{"compound": "Ru(0001) (clean surface)", "system": "reaction Hf(MeCp)2Me(OMe) → Hf(MeCp)2(OMe)* + Me* (Hf(MeCp)2Me(OMe) = methoxo(methyl)bis(methylcyclopentadienyl)hafnium) at a full inhibitor layer of bis(dimethylamino)dimethylsilane (bound by SiMe2(NMe2)2 → SiC6H17N2* + ½ H2; 1.9 per nm²), 1.57 nm² cell", "method": "r²SCAN+rVV10", "remark": "not checked against measurements; an unconfirmed saddle; the inhibitors move aside, over an unknown barrier", "apparent barrier (transition state vs. separated reactants) [eV]": 0.90, "energy barrier with respect to the adsorbed state [eV]": 1.72, "inhibitor-induced shift in transition-state energy (inhibited minus uninhibited surface, each at its best site) [eV]": 2.61}
{"compound": "methylated amorphous SiO2 (a model of SiOCH), with 2.8 Si-CH3 and 1.4 OH per nm²", "system": "reaction O-H* + Ru(PhEt)(Et-chd) → O-Ru(PhEt)(Et-chd·H)* (Ru(PhEt)(Et-chd) = (1-ethyl-1,4-cyclohexadiene)(ethylbenzene)ruthenium) at a full inhibitor layer of (dimethylamino)trimethylsilane (bound by SiMe3(NMe2) + H* → SiC3H9* + C2H7N; 0.7 per nm²), 1.45 nm² cell", "method": "HSE06-D3(BJ)//r²SCAN+rVV10", "remark": "not checked against measurements; a spectator ligand has slipped on or left its metal; one patch of a glass that a learned potential made; the slab may have a lower form", "apparent barrier (transition state vs. separated reactants) [eV]": 1.37, "inhibitor-induced shift in transition-state energy (inhibited minus uninhibited surface, each at its best site) [eV]": 0.87}
{"compound": "bare W(110)", "system": "reaction Hf(NMe2)4 → Hf(NMe2)3* + NMe2* (Hf(NMe2)4 = tetrakis(dimethylamido)hafnium) at a full inhibitor layer of N,N-dimethylaniline (bound by PhNMe2 → C8H10N* + ½ H2; 2.0 per nm²), 1.48 nm² cell", "method": "optB88-vdW//r²SCAN+rVV10", "remark": "not checked against measurements; from a constrained structure, not a true saddle", "apparent barrier (transition state vs. separated reactants) [eV]": 2.02, "energy barrier with respect to the adsorbed state [eV]": 3.07, "inhibitor-induced shift in transition-state energy (inhibited minus uninhibited surface, each at its best site) [eV]": 4.98}
{"compound": "amorphous HfO2 with 6.7 OH per nm²", "system": "reaction [CH3O3S]* + Hf(NMe2)4 → NMe2* + [CH3O3S]Hf(NMe2)3* (Hf(NMe2)4 = tetrakis(dimethylamido)hafnium) at a full inhibitor layer of methanesulfonic acid (bound by MeSO3H + OH* → CH3SO3* + H2O; 4.2 per nm²), less one molecule per cell,, 1.19 nm² cell", "method": "optB88-vdW//r²SCAN+rVV10", "remark": "not checked against measurements; from a constrained structure, not a true saddle; one patch of a glass that a learned potential made; the reference layer relaxed to a lower form", "apparent barrier (transition state vs. separated reactants) [eV]": -0.36, "energy barrier with respect to the adsorbed state [eV]": 0.74}
{"compound": "amorphous Al2O3 with 7.2 OH/nm²", "system": "reaction [C6H6N]* + Mo(cht)(CO)3 → [C6H6N]Mo(cht)(CO)2* + CO (Mo(cht)(CO)3 = tricarbonyl(cycloheptatriene)molybdenum) at a full inhibitor layer of aniline (bound by aniline + OH* → C6H6N* + H2O; 4.5 per nm²), 1.11 nm² cell", "method": "HSE06-D3(BJ)//r²SCAN+rVV10", "remark": "not checked against measurements; from a constrained structure, not a true saddle; one patch of a glass that a learned potential made; the slab has a lower form", "apparent barrier (transition state vs. separated reactants) [eV]": 5.34, "energy barrier with respect to the adsorbed state [eV]": 5.97}
{"compound": "amorphous Si3N4, surface groups: 4.3 NH2/nm² + 4.3 NH/nm²", "system": "reaction [C5HF6O2]* + MoO2Cl2 → Cl* + [C5HF6O2]MoO2Cl at a full inhibitor layer of hexafluoroacetylacetone (enol) (bound by Hhfac + NH2* → C5HO2F6* + NH3; 1.7 per nm²), less one molecule per cell,, 1.16 nm² cell", "method": "rev-vdW-DF2//r²SCAN+rVV10", "remark": "not checked against measurements; its edge-sharing tetrahedra may be unusually reactive; one patch of a glass that a learned potential made; the slab has a lower form", "apparent barrier (transition state vs. separated reactants) [eV]": 1.30, "energy barrier with respect to the adsorbed state [eV]": 2.28, "reaction energy from the separated reactants to the adsorbed products [eV]": -0.18, "reaction energy between isolated reactants and isolated products [eV]": 0.46}